Calculated properties

clean Cu(111), F atom (bonded to 3 Cu of the surface) of reacted GeF4 (split into F3Ge (on Cu) and F (on Cu)), coverage 1.14 per nm² by r²SCAN ΔSCF on r²SCAN+rVV10 geometries (remark: not checked against measurements; other products may be lower) => ΔE$_{B}$(F 1s) relative to Ge-bonded F in GeF$_{4}$ gas with the surface's pre-adsorption work function added -5.93 eV, initial-state F 1s chemical shift referenced to Ge-bonded F in the free GeF$_{4}$ molecule, after adding the surface's pre-adsorption work function -1.79 eV, core-hole screening part of the F 1s CLS relative to F bonded to Ge in an isolated GeF$_{4}$ molecule, with the pre-adsorption surface work function added to the binding energy -4.14 eV